Ta3AuAl2C (Fd-3m) / r2SCAN, intrinsic part, bands filled at 300 K / spin Hall conductivity in r2SCAN -784 ħ/e S/cm / spin Hall conductivity in r2SCAN with the spin along its own flow 0 ħ/e S/cm
(01-12) Sb2Te surface (No. 164) / r2SCAN+rVV10 / surface energy 0.35 J/m2